Simulation summary

Crystal & Symmetry & Case & Method & Result \\
\hline
Ge1 O4 Si1 & Cmmm, #65 & - & r2SCAN meta-GGA & harmonic mean of the directional hole effective masses 1.270 m₀ \\
K2NiH4 & I4/mmm & on the lattice of Rb2NiH4 & HSE06 hybrid DFT & computed minimum direct energy gap 2.892 eV \\
Nb2 Pt1 Te6 & C2/m, #12 & - & r²SCAN+D3(BJ) & formation energy from the elements -0.48 eV/atom \\
Cu1 Ga1 Mg4 & I422, #97 & +2.4% biaxial strain parallel to (110) & r2SCAN meta-GGA & lattice strain perpendicular to the (110) planes -1.272 % \\
Br1 Cl5 Cs2 Sn1 & I4mm, #107 & - & r2SCAN meta-GGA & Hill-averaged shear modulus G$_H$ 6.60 GPa; Young's modulus (Voigt–Reuss–Hill average) 16.71 GPa; elastic tensor component C$_{11}$ 21.53 GPa; elastic tensor component C$_{12}$ 5.59 GPa; elastic tensor component C$_{13}$ 8.74 GPa \\
C$_8$H$_{12}$Cl$_4$N$_4$O$_2$V$_2$ & P-1, #2 & pressure: 2 GPa & optB88-vdW+U & maximum site-projected spin moment 1.014 μB \\
Nb1 S5 Se3 Sn3 & Cm, #8 & pressure: 2 GPa & WC & electronic DOS in a window of about ±0.4 eV centered on the Fermi energy 0.310 states/eV per atom \\
Al1 Fe3 Ge2 & P6/mmm, #191 & AFM, alternating (0001) planes & r2SCAN meta-GGA & magnetic moment 0.00 μ_B/atom \\